First-principles data

When Mg₃PdAu₅Zn₃ in Imm2, orthorhombic is calculated with r²SCAN, the mean atomic volume is 16.1 A^3/atom.